Q: What does PBE give for the ordered CdSe0.5Te0.5 (11-20) surface (space group P3m1) (6.8 Å thick film)?
A: The electron affinity is 4.0 eV.

Q: What does PBE+D3 give for the vacancy-ordered double perovskite cesium hexabromostannate (111) surface (space group Fm-3m) (6.2 Å thick film) (remark: doubtful: it includes the strain energy of another functional's geometry)?
A: The surface energy is 0.2 J/m².